Simulation summary

Crystal; System; Theory; Remark; Resistivity at 295 K for a film thickness of 5 nm [uOhm cm]; Resistivity at 295 K for a film thickness of 10 nm [uOhm cm]; Resistivity at 295 K for a film thickness of 20 nm [uOhm cm]
antifluorite Rh₂P; J ⟂ [11̄0] within the (110) surface plane, single crystal, Fuchs-Sondheimer-type diffuse surfaces with p = 0; r2SCAN + a Boltzmann size-effect model; "not checked against measurements; its bulk resistivity comes from a calculation that missed its lab check"; 10.9; 7.81; 5.97